Computed values

## RbBrCl₂ (R-3m, No. 166)
PET-MAD-S 1.6 (machine-learned potential) results
elastic constant C44: 6.21 GPa
Poisson's ratio (Hill average): 0.293
longitudinal speed of sound in a polycrystal: 2.627 km/s
transverse speed of sound in a polycrystal: 1.421 km/s
elastic Debye temperature: 150.4 K

## ordered CuAl₀.₅Ga₀.₅I₄ (C2, No. 5)
HSE06 results
density: 4.250 g/cm³
mean distance to the nearest neighbour: 2.577 Å
lattice constant a: 9.243 Å
lattice constant b: 11.33 Å
lattice constant c: 9.246 Å
β of the conventional cell: 90.00 °

## ordered Hf₀.₇₅Zr₀.₂₅S₂ (P2/m, No. 10)
HSE12 results
calculated band gap: 1.60 eV

## Cd5S3SeTe (R3m)
PBEsol results
bulk modulus: 54 GPa

## ZrTi₂CuCd₂ (I4/mmm, No. 139)
r²SCAN results
lowest optical phonon at the zone centre (negative if imaginary): 59.41 cm⁻¹

## ZnGePAs (R3m, No. 160)
HISS results
lowest optical phonon at the zone centre (negative if imaginary): 74.75 cm⁻¹

## Dy₂ScInO (P4/mmm, No. 123)
SevenNet-l3i5 (machine-learned potential) results
shear modulus (Hill average): 35.32 GPa
Young's modulus (Hill average): 94.85 GPa
elastic constant C11: 135.3 GPa
elastic constant C12: 64.57 GPa
elastic constant C13: 89.99 GPa
elastic constant C33: 159.7 GPa

## Cu3AsTe2Se2 (C2)
PBEsol results
volume: 23.3 Å³/atom

## ordered Mg₀.₅Cd₀.₂₅Zn₀.₂₅Te (Pmm2, No. 25)
PBEsol results
calculated smallest direct gap: 1.456 eV

## Mg2ZrTi3O10 (Cm)
PBEsol results
static permittivity: 23.4

## antimony triselenide (Sb₂Se₃) (C2/m, No. 12)
optB88-vdW results
highest zone-centre vibration of the computed cell: 197.5 cm⁻¹

## Cd3Hg2S4Te (Imm2), +3% biaxial strain in the (100) plane
Stillinger-Weber (force field) results
volume: 27.5 Å³/atom